First-principles data

| Compound | Space group | Theory | Result |
|---|---|---|---|
| Rh4Zn3Al | P4/mmm, No. 123 | r²SCAN | per-atom electron population of the occupied Rh(4d) states 8.7; centre of gravity of the occupied Rh 4d states with respect to the Fermi energy -2.18 eV; per-atom electron population of the occupied Zn(3d) states 10; centre of gravity of the occupied Zn 3d states with respect to the Fermi energy -6.76 eV; per-atom electron population of the occupied Al(3p) states 2.1; centre of gravity of the occupied Al 3p states with respect to the Fermi energy -3.98 eV |
| C8H6O5Zn | Pca2_1, No. 29 | r2SCAN+rVV10 | per-atom electron population of the occupied O(2p) states 4.8; centre of gravity of the occupied O 2p states with respect to the top of the valence band -3.40 eV |
| Ba8PdAu2In | P2/m, No. 10 | r²SCAN | per-atom electron population of the occupied Ba(5p) states 6.0; centre of gravity of the occupied Ba 5p states with respect to the Fermi energy -14.60 eV; per-atom electron population of the occupied Pd(4d) states 9.7; centre of gravity of the occupied Pd 4d states with respect to the Fermi energy -2.99 eV; per-atom electron population of the occupied Au(5d) states 9.9; centre of gravity of the occupied Au 5d states with respect to the Fermi energy -4.83 eV |
| Tl2MnScO6 | P1 | r²SCAN | per-atom electron population of the occupied Sc(3d) states 1.2; centre of gravity of the occupied Sc 3d states with respect to the top of the valence band -4.03 eV; per-atom electron population of the occupied O(2p) states 5.0; centre of gravity of the occupied O 2p states with respect to the top of the valence band -3.44 eV |
| PrY3S6 | P2_1/m, No. 11 | r²SCAN | per-atom electron population of the occupied Pr(5d) states 1.8; per-atom electron population of the occupied Y(4d) states 1.7; per-atom electron population of the occupied S(3p) states 4.8; centre of gravity of the occupied S 3p states with respect to the top of the valence band -2.12 eV |
| Co4PtIn5 | P4/mmm, No. 123 | r²SCAN | per-atom electron population of the occupied Co(3d) states 8.0; centre of gravity of the occupied Co 3d states with respect to the Fermi energy -1.88 eV; per-atom electron population of the occupied Pt(5d) states 9.1; centre of gravity of the occupied Pt 5d states with respect to the Fermi energy -3.60 eV; per-atom electron population of the occupied In(5s) states 1.0; centre of gravity of the occupied In 5s states with respect to the Fermi energy -6.83 eV |
| TiSnBi | Fddd | r²SCAN | per-atom electron population of the occupied Ti(3d) states 3.0; centre of gravity of the occupied Ti 3d states with respect to the Fermi energy -1.33 eV; per-atom electron population of the occupied Sn(5s) states 1.6; centre of gravity of the occupied Sn 5s states with respect to the Fermi energy -7.06 eV; per-atom electron population of the occupied Sn(5p) states 2.7; centre of gravity of the occupied Sn 5p states with respect to the Fermi energy -2.63 eV |
| C10H18N2O2 | P-1 | r2SCAN+rVV10 | per-atom electron population of the occupied C(2p) states 2.9; centre of gravity of the occupied C 2p states with respect to the top of the valence band -4.22 eV; per-atom electron population of the occupied H(1s) states 0.7; centre of gravity of the occupied H 1s states with respect to the top of the valence band -4.77 eV; per-atom electron population of the occupied O(2p) states 4.5; centre of gravity of the occupied O 2p states with respect to the top of the valence band -3.90 eV |
| GdScZn4 | P6/mmm, No. 191 | r²SCAN | per-atom electron population of the occupied Gd(5d) states 2.6; centre of gravity of the occupied Gd 5d states with respect to the Fermi energy -1.73 eV; per-atom electron population of the occupied Gd(4f) states 7.0; centre of gravity of the occupied Gd 4f states with respect to the Fermi energy -5.49 eV; per-atom electron population of the occupied Sc(3d) states 2.2; centre of gravity of the occupied Sc 3d states with respect to the Fermi energy -1.63 eV |
| Pd4GaAs | Pnma, No. 62 | r²SCAN | per-atom electron population of the occupied Pd(4d) states 9.2; centre of gravity of the occupied Pd 4d states with respect to the Fermi energy -3.16 eV; per-atom electron population of the occupied Ga(4s) states 1.2; centre of gravity of the occupied Ga 4s states with respect to the Fermi energy -7.02 eV; per-atom electron population of the occupied Ga(4p) states 2.1; centre of gravity of the occupied Ga 4p states with respect to the Fermi energy -3.60 eV |
| Sc4NiC2Bi | P-6m2, No. 187 | r²SCAN | per-atom electron population of the occupied Sc(3d) states 1.8; per-atom electron population of the occupied Ni(3d) states 9.0; centre of gravity of the occupied Ni 3d states with respect to the Fermi energy -1.65 eV; per-atom electron population of the occupied C(2p) states 3.5; centre of gravity of the occupied C 2p states with respect to the Fermi energy -2.23 eV; per-atom electron population of the occupied Bi(6s) states 1.8 |
| Y3Ni4Zn4 | Immm, No. 71 | r²SCAN | per-atom electron population of the occupied Y(4d) states 2.4; centre of gravity of the occupied Y 4d states with respect to the Fermi energy -2.40 eV; per-atom electron population of the occupied Ni(3d) states 9.0; centre of gravity of the occupied Ni 3d states with respect to the Fermi energy -1.76 eV; per-atom electron population of the occupied Zn(3d) states 9.9; centre of gravity of the occupied Zn 3d states with respect to the Fermi energy -7.33 eV |
| Rb2W3O9(TeO3) | P31c, No. 159 | r²SCAN | per-atom electron population of the occupied Rb(4p) states 6.0; centre of gravity of the occupied Rb 4p states with respect to the top of the valence band -8.67 eV; per-atom electron population of the occupied W(5d) states 3.1; centre of gravity of the occupied W 5d states with respect to the top of the valence band -4.21 eV; per-atom electron population of the occupied Te(5s) states 1.3; centre of gravity of the occupied Te 5s states with respect to the top of the valence band -7.27 eV |
| EuOs4Sb12 | Im-3, No. 204 | r2SCAN+rVV10 | per-atom electron population of the occupied Eu(5d) states 1.7; per-atom electron population of the occupied Eu(4f) states 6.8; centre of gravity of the occupied Eu 4f states with respect to the Fermi energy -0.51 eV; per-atom electron population of the occupied Os(5d) states 7.3; centre of gravity of the occupied Os 5d states with respect to the Fermi energy -2.00 eV; per-atom electron population of the occupied Sb(5s) states 1.6 |
| BaAg6Se4 | P-6m2, No. 187 | r²SCAN | per-atom electron population of the occupied Ag(4d) states 9.9; centre of gravity of the occupied Ag 4d states with respect to the Fermi energy -3.87 eV; per-atom electron population of the occupied Ba(5p) states 6.0; centre of gravity of the occupied Ba 5p states with respect to the Fermi energy -13.01 eV; per-atom electron population of the occupied Se(4p) states 5.0; centre of gravity of the occupied Se 4p states with respect to the Fermi energy -2.74 eV |
| AuSc2NpO8 | C2/m | r²SCAN | per-atom electron population of the occupied Np(5f) states 3.5; centre of gravity of the occupied Np 5f states with respect to the top of the valence band -2.69 eV; per-atom electron population of the occupied O(2p) states 4.7; centre of gravity of the occupied O 2p states with respect to the top of the valence band -2.76 eV |
| AuIn6Sn2 | P-62m, No. 189 | r²SCAN | per-atom electron population of the occupied Sn(5s) states 1.4; centre of gravity of the occupied Sn 5s states with respect to the Fermi energy -7.00 eV; per-atom electron population of the occupied Sn(5p) states 2.5; centre of gravity of the occupied Sn 5p states with respect to the Fermi energy -3.11 eV |
| C10H8CoN14 | C2/c, No. 15 | r2SCAN+rVV10 | per-atom electron population of the occupied Co(3d) states 7.2; centre of gravity of the occupied Co 3d states with respect to the top of the valence band -1.91 eV; per-atom electron population of the occupied C(2p) states 2.1; centre of gravity of the occupied C 2p states with respect to the top of the valence band -5.70 eV; per-atom electron population of the occupied N(2p) states 3.4; centre of gravity of the occupied N 2p states with respect to the top of the valence band -4.48 eV |
| Ni9S8 | Fm-3m | r²SCAN | per-atom electron population of the occupied Ni(3d) states 8.7; centre of gravity of the occupied Ni 3d states with respect to the Fermi energy -2.50 eV; per-atom electron population of the occupied S(3p) states 4.6; centre of gravity of the occupied S 3p states with respect to the Fermi energy -5.13 eV |
| SnSbSe3 | P2_1/m, No. 11 | r2SCAN+rVV10 | per-atom electron population of the occupied Se(4p) states 4.4; centre of gravity of the occupied Se 4p states with respect to the Fermi energy -3.16 eV |
| Zr3Pd2ZnAl3 | P-62m, No. 189 | r²SCAN | per-atom electron population of the occupied Zr(4d) states 3.1; centre of gravity of the occupied Zr 4d states with respect to the Fermi energy -2.43 eV; per-atom electron population of the occupied Pd(4d) states 9.2; centre of gravity of the occupied Pd 4d states with respect to the Fermi energy -4.09 eV; per-atom electron population of the occupied Zn(3d) states 9.9; centre of gravity of the occupied Zn 3d states with respect to the Fermi energy -8.09 eV |
| Ca2NiRh3Ge4 | P-4m2, No. 115 | r²SCAN | per-atom electron population of the occupied Ge(4p) states 3.0; centre of gravity of the occupied Ge 4p states with respect to the Fermi energy -3.58 eV |
| Bi4NbO8Br | Pbcn, No. 60 | r²SCAN | per-atom electron population of the occupied O(2p) states 4.9; centre of gravity of the occupied O 2p states with respect to the top of the valence band -2.35 eV; per-atom electron population of the occupied Br(4p) states 5.6; centre of gravity of the occupied Br 4p states with respect to the top of the valence band -1.57 eV |
| TmPdIn | P-62m, No. 189 | r²SCAN | per-atom electron population of the occupied Tm(5d) states 2.0; centre of gravity of the occupied Tm 5d states with respect to the Fermi energy -2.38 eV; per-atom electron population of the occupied Pd(4d) states 9.3; centre of gravity of the occupied Pd 4d states with respect to the Fermi energy -3.43 eV; per-atom electron population of the occupied In(5s) states 1.1; centre of gravity of the occupied In 5s states with respect to the Fermi energy -5.93 eV |
| K2TiPoS2 | Cmcm, No. 63 | r2SCAN+rVV10 | per-atom electron population of the occupied K(3p) states 6.0; centre of gravity of the occupied K 3p states with respect to the top of the valence band -14.09 eV; per-atom electron population of the occupied Ti(3d) states 2.7; centre of gravity of the occupied Ti 3d states with respect to the top of the valence band -2.69 eV; per-atom electron population of the occupied Po(6p) states 4.8; centre of gravity of the occupied Po 6p states with respect to the top of the valence band -1.39 eV |
| C8H9NO3 | P-1, No. 2 | r2SCAN+rVV10 | per-atom electron population of the occupied C(2p) states 2.6; centre of gravity of the occupied C 2p states with respect to the top of the valence band -5.51 eV; per-atom electron population of the occupied H(1s) states 0.6; centre of gravity of the occupied H 1s states with respect to the top of the valence band -5.72 eV; per-atom electron population of the occupied O(2p) states 4.5; centre of gravity of the occupied O 2p states with respect to the top of the valence band -4.26 eV |
| Mn2FeF8 | I-42m, No. 121 | r2SCAN+U | per-atom electron population of the occupied Mn(3d) states 4.9; centre of gravity of the occupied Mn 3d states with respect to the Fermi energy -3.38 eV; per-atom electron population of the occupied Fe(3d) states 5.6; centre of gravity of the occupied Fe 3d states with respect to the Fermi energy -7.17 eV; per-atom electron population of the occupied F(2p) states 5.7; centre of gravity of the occupied F 2p states with respect to the Fermi energy -4.62 eV |
| Co10GeB3 | Fm-3m, No. 225 | r²SCAN | per-atom electron population of the occupied Co(3d) states 7.8; centre of gravity of the occupied Co 3d states with respect to the Fermi energy -2.56 eV; per-atom electron population of the occupied Ge(4s) states 1.4; centre of gravity of the occupied Ge 4s states with respect to the Fermi energy -9.81 eV; per-atom electron population of the occupied Ge(4p) states 3.1; centre of gravity of the occupied Ge 4p states with respect to the Fermi energy -4.67 eV |
| OsAsTe | P2_1/c, No. 14 | r²SCAN | per-atom electron population of the occupied Os(5d) states 7.1; centre of gravity of the occupied Os 5d states with respect to the top of the valence band -2.35 eV; per-atom electron population of the occupied As(4s) states 1.7; centre of gravity of the occupied As 4s states with respect to the top of the valence band -11.14 eV; per-atom electron population of the occupied As(4p) states 3.4; centre of gravity of the occupied As 4p states with respect to the top of the valence band -3.61 eV |
| FrK2Cu3As2 | R-3m, No. 166 | r2SCAN+rVV10 | per-atom electron population of the occupied K(3p) states 6.0; centre of gravity of the occupied K 3p states with respect to the top of the valence band -14.55 eV; per-atom electron population of the occupied Cu(3d) states 9.8; centre of gravity of the occupied Cu 3d states with respect to the top of the valence band -1.96 eV; per-atom electron population of the occupied As(4s) states 1.7; centre of gravity of the occupied As 4s states with respect to the top of the valence band -10.21 eV |
| Ba2Ca2BiSbO | I4mm, No. 107 | r2SCAN+rVV10 | per-atom electron population of the occupied Ba(5p) states 6.0; centre of gravity of the occupied Ba 5p states with respect to the top of the valence band -13.41 eV; per-atom electron population of the occupied Bi(6s) states 1.8; centre of gravity of the occupied Bi 6s states with respect to the top of the valence band -9.75 eV; per-atom electron population of the occupied Bi(6p) states 4.9; centre of gravity of the occupied Bi 6p states with respect to the top of the valence band -1.21 eV |
| BaSr7Nb8O24 | Pm-3m, No. 221 | r²SCAN | per-atom electron population of the occupied Ba(5p) states 5.9; centre of gravity of the occupied Ba 5p states with respect to the Fermi energy -14.30 eV; per-atom electron population of the occupied Nb(4d) states 3.0; centre of gravity of the occupied Nb 4d states with respect to the Fermi energy -5.52 eV; per-atom electron population of the occupied O(2p) states 5.0; centre of gravity of the occupied O 2p states with respect to the Fermi energy -6.09 eV |